Simulation summary

When silicon replacing boron in SrMgB2O5 in P21/c (atomic position 4e: 0.36, 0.63, 0.12) is calculated with r²SCAN with HSE06 band edges, the (+1/-1) defect level above the top of the valence band is 4.52 eV and the (+1/-1) defect level below the bottom of the conduction band is 2.10 eV.
We ran r²SCAN with HSE06 band edges on a vacancy on the nitrogen sublattice in InGa2N3 in Cmc21 (4a site at (0, 0.19, 0.59)) and found that its photoluminescence linewidth at 300 K for recombination of a conduction-band electron with the defect in charge state +2 is 0.45 eV.
When a neutral vacancy on the iron sublattice in D03 Fe3Co (Wyckoff position 4a at (0, 0, 0), Fe-rich limit) is calculated with r²SCAN, the E_f (unrelaxed) is 2.05 eV and the ΔM_tot is -1.7 Bohr magnetons.
When a vacancy on the tantalum sublattice in Li2TaNbO6 in R3 is calculated with r²SCAN with HSE06 band edges, the (+3/+2) defect level above the top of the valence band is 0.56 eV, the (+3/+2) defect level below the bottom of the conduction band is 4.55 eV, the (0/-5) defect level above the top of the valence band is 2.36 eV and the (0/-5) defect level below the bottom of the conduction band is 2.74 eV.
When GeS (100) in P4/nmm (terminated by GeS over GeS) is calculated with r²SCAN+rVV10, the Δz of surface Ge (positive away from the slab center) is 0.15 angstrom and the Δz of surface S (positive away from the slab center) is -0.28 angstrom.
We ran r²SCAN with HSE06 band edges on a vacancy on the selenium sublattice in CuAlSeS in I212121 (Δμ at the growth limit of lowest defect ΔH_f) and found that its E_form at the VBM (q = +2) is 1.20 eV, its E_form at the VBM (q = +1) is 2.69 eV, its E_form at the VBM (q = 0) is 2.32 eV, its E_form at the VBM (q = -1) is 4.17 eV and its E_form at the VBM (q = -2) is 6.70 eV.
When the (10-2) surface of Sn(SeO3)2 in P21/c (ending in O over O and O) is calculated with r²SCAN, the Δz of surface O (positive away from the slab center) is 0.46 angstrom.
When lanthanum replacing barium in tetragonal BaMoO4 is calculated with HSE (remark: further charges may be stable), the (+1/0) defect level above the top of the valence band is 4.94 eV and the (+1/0) defect level below the bottom of the conduction band is 0.64 eV.